Computed values

According to r2SCAN + transition-state theory with r2SCAN vibrations, Ni$_{2}$Si (space group Pnma) (Ni-rich by 0.2 at.%) (remark: this method missed its lab check on diffusion in compounds; a lower path may exist) has an activation energy for net-transport (non-tracer) diffusion of Ni along the c axis at 300 °C of 2.29 eV, a lg D of Ni parallel to c at 100 °C, mass-transport diffusivity rather than tracer diffusivity, D in cm² s⁻¹ of -32.0, a lg D of Ni parallel to c at 300 °C, mass-transport diffusivity rather than tracer diffusivity, D in cm² s⁻¹ of -21.2, a lg D of Ni parallel to c at 400 °C, mass-transport diffusivity rather than tracer diffusivity, D in cm² s⁻¹ of -18.2, a pre-exponential factor of the net-transport (non-tracer) diffusion coefficient of Ni along the c axis of 0.08 cm²/s and an activation volume for net-transport (non-tracer) diffusion of Ni along the c axis of 0.85 atomic volumes.

At the r2SCAN + transition-state theory with r2SCAN vibrations level, NiSi (space group Pnma) (Si-rich by 0.2 at.%) (remark: this method missed its lab check on diffusion in compounds; a lower path may exist) shows an E$_{a}$ of the net-transport (non-tracer) diffusivity of Ni along a at 300 °C of 2.24 eV, a lg D of Ni parallel to a at 100 °C, mass-transport diffusivity rather than tracer diffusivity, D in cm² s⁻¹ of -34.4, a lg D of Ni parallel to a at 300 °C, mass-transport diffusivity rather than tracer diffusivity, D in cm² s⁻¹ of -23.7, a lg D of Ni parallel to a at 400 °C, mass-transport diffusivity rather than tracer diffusivity, D in cm² s⁻¹ of -20.8, a frequency factor D$_{0}$ for net Ni transport along a (not the tracer value) of 9e-05 cm²/s and a ΔV* for Ni diffusion ∥ a (net transport, not tracer) of 0.42 atomic volumes.